{"formula": "oxygen interstitial (O_i) in a-InGaZnO4 quenched at a rate of 3 K/ps", "case": "at a site where it rests at charge 0 as a peroxide ion, with O bonded to Ga at 1.89 Å, In at 2.19 Å, and O bonded to Zn at 1.96 Å, In at 2.25 Å, Ga at 2.33 Å", "xc": "hybrid DFT (HSE06)", "remark": "a learned potential made the glass; not checked against measurements, and a related check on crystals missed; the RPA puts such levels lower in energy; one site in one model", "transition level below conduction band (0/-2) [eV]": 1.18}
{"formula": "interstitial H in amorphous In-Ga oxide (In:Ga = 1:2)", "case": "180-atom sample no. 4", "xc": "DFT (r2SCAN)", "remark": "a learned potential made the glass; not checked against measurements; the RPA puts such levels lower in energy", "transition level below conduction band (+1/-1, between each charge's most stable site, counting only the hydride at -1) [eV]": -0.97, "transition level below conduction band (+1/-1, between each charge's most stable site) [eV]": -0.65}